transition-state theory on r2SCAN+rVV10 predicts that the reaction O-H* + MoO2Cl2 → O-MoO2Cl* + HCl at a full inhibitor layer of butanethiol (bound by BuSH + OH* → C4H9S* + H2O; 3.8 per nm²), less one molecule per cell, on hydroxylated monoclinic HfO$_2$($\bar{1}$11) slab with a terminal OH density of 2.3 nm⁻² and a bridging OH density of 2.3 nm⁻² (supercell area 1.31 nm², p$_{gas}$ = 10 Pa) (remark: not checked against measurements; from a constrained structure, not a true saddle; with estimated vibrations) has an Arrhenius activation energy E$_a$ with the adsorbed state as initial state, T = 400 °C of 1.07 eV, a log10 of the prefactor of the reaction from the adsorbed state in s⁻¹ at 400 °C of 13.0, a log10 of the forward rate constant from the adsorbed state (s⁻¹) at 400 °C of 5.0 and a log10 γ (γ = reaction probability per collision) at 400 °C of -1.5.

transition-state theory on optB88-vdW//r2SCAN+rVV10 gives the reaction C4H7O2* + H2 → nPrCOOH + H* at a full inhibitor layer of butanoic acid (bound by nPrCOOH + OH* → C4H7O2* + H2O; 0.7 per nm²) on methyl-functionalized amorphous SiO$_2$ (model of SiOCH) with 2.8 Si-CH$_3$/nm² and 1.4 OH/nm² (supercell area 1.45 nm², p$_{gas}$ = 10 Pa) (remark: r2SCAN+rVV10 missed its lab check on layers' densities and losses; one patch of a glass that a learned potential made; the slab may have a lower form) an Arrhenius activation energy E$_a$ with the adsorbed state as initial state, T = 250 °C of 1.60 eV, a log10 of the forward rate constant from the adsorbed state (s⁻¹) at 250 °C of -6.0, a common logarithm of the rate coefficient for the reverse process (per second) at 250 °C of 3.9, an Arrhenius activation energy for product desorption into the gas phase at 250 °C of 0.67 eV, a log10 k in s⁻¹ for the product desorption step at 250 °C of 10.3 and a log10 γ (γ = reaction probability per collision) at 250 °C of -17.5.

transition-state theory on optB88-vdW//r2SCAN+rVV10 gives the reaction HfCp(NMe2)3 → C11H22HfN3* + H* (by C-H scission, on the surface's metal atoms; HfCp(NMe2)3 = (cyclopentadienyl)tris(dimethylamido)hafnium) on O-precovered Ru(0001) (θ = 0.25 ML, hcp hollows, 2×2 structure) (supercell area 1.01 nm², p$_{gas}$ = 10 Pa) (remark: r2SCAN+rVV10 missed its lab check on sticking probabilities; crowded by its periodic images; the adsorbed molecule has a nearly broken bond; with estimated vibrations) an Arrhenius activation energy E$_a$ with the adsorbed state as initial state, T = 250 °C of 0.39 eV and a log10 of the forward rate constant from the adsorbed state (s⁻¹) at 250 °C of 11.0.

transition-state theory on optB88-vdW//r2SCAN+rVV10 predicts that the reaction MoOCl4 → MoOCl3* + Cl* on 0.50 ML O/W(110) in the (2×1) phase (3-fold hollow sites) (supercell area 1.13 nm², p$_{gas}$ = 10 Pa) (remark: r2SCAN+rVV10 missed its lab check on sticking probabilities; a structure isn't fully relaxed; includes a rearrangement of the surface; with estimated vibrations) has an Arrhenius activation energy E$_a$ with the adsorbed state as initial state, T = 250 °C of 0.06 eV and a log10 of the forward rate constant from the adsorbed state (s⁻¹) at 250 °C of 12.5.

transition-state theory on r2SCAN+rVV10 predicts that the reaction MoCl5 → MoCl4* + Cl* at a full inhibitor layer of aniline (bound by aniline → C6H6N* + ½ H2; 3.7 per nm²), less one molecule per cell, on clean Cu(110) surface (supercell area 1.08 nm², p$_{gas}$ = 10 Pa) (remark: not checked against measurements; other bonds change too; the inhibitors move aside, over an unknown barrier; with estimated vibrations) has an Arrhenius activation energy E$_a$ with the adsorbed state as initial state, T = 400 °C of 0.23 eV, a log10 of the prefactor of the reaction from the adsorbed state in s⁻¹ at 400 °C of 13.2, a log10 of the forward rate constant from the adsorbed state (s⁻¹) at 400 °C of 11.5, a common logarithm of the rate coefficient for the reverse process (per second) at 400 °C of 10.6 and a log10 of the one-way (forward) rate per site in s⁻¹ at 400 °C, with no reverse reaction of 4.1.

transition-state theory on ωB97M-V//r2SCAN+rVV10 gives the reaction Mo(PhEt)2 → Mo(PhEt)* + PhEt (Mo(PhEt)2 = bis(ethylbenzene)molybdenum) on β-Si$_3$N$_4$(0001) with 6.0 OH/nm² and 6.0 NH/nm² (supercell area 1.50 nm², p$_{gas}$ = 10 Pa) (remark: r2SCAN+rVV10 missed its lab check on sticking probabilities; a higher saddle may lie on the way; a lower path may exist; an upper limit; the slab has a lower form; with estimated vibrations) an Arrhenius activation energy E$_a$ with the adsorbed state as initial state, T = 250 °C of 2.40 eV, a log10 of the forward rate constant from the adsorbed state (s⁻¹) at 250 °C of -10.3 and a log10 γ (γ = reaction probability per collision) at 250 °C of -19.7.

transition-state theory on r2SCAN+rVV10 gives the reaction Ru(tmm)(CO)3 → Ru(tmm)(CO)2* + CO* (Ru(tmm)(CO)3 = tricarbonyl(trimethylenemethane)ruthenium) at a full inhibitor layer of 1-octanethiol (bound by OctSH → C8H17S* + ½ H2; 5.6 per nm²), less one molecule per cell, on bare TiN(100) surface (supercell area 1.78 nm², p$_{gas}$ = 10 Pa) (remark: not checked against measurements; a higher saddle may lie on the way; from a constrained structure, not a true saddle; its electronic state is in doubt; the reference layer relaxed to a lower form; with estimated vibrations) an Arrhenius activation energy E$_a$ with the adsorbed state as initial state, T = 250 °C of 2.40 eV, a log10 of the prefactor of the reaction from the adsorbed state in s⁻¹ at 250 °C of 11.3, a log10 of the forward rate constant from the adsorbed state (s⁻¹) at 250 °C of -11.9 and a log10 of the one-way (forward) rate per site in s⁻¹ at 250 °C, with no reverse reaction of -21.9.